The (11-20) surface plane of Ba3LaIrO6 (R-3c, no. 167) (outermost layer 2 Ba, subsurface 2 O) was studied in r²SCAN, where its surface energy equals 0.77 J/m².
The (011) surface of BaSe2O5 (P21/c) (ending in half a plane of O over Se, O, O, Se, half a plane of O and O) was studied in r²SCAN, where its outer atoms move out from slab middle (O) equals -0.84 Å.